First-principles data

glassy Ti0.64Y0.36Ox
functional: DFT-r2SCAN
remark: a learned potential made the glass
static dielectric constant ε0: 23.9

amorphous Si₂₄.₆Mg₆.₈Ba₄.₄Al₄O₄₈.₂N₁₂.₁
functional: DFT-r2SCAN
remark: a learned potential made the glass
static dielectric constant ε0: 8.02

amorphous In35Mg29Sn23Hf13 oxide
functional: DFT-r2SCAN
remark: a learned potential made the glass
static dielectric constant ε0: 15.5

amorphous Si81Ca19 oxynitride with 77% N
functional: DFT-r2SCAN
remark: a learned potential made the glass
static dielectric constant ε0: 9.67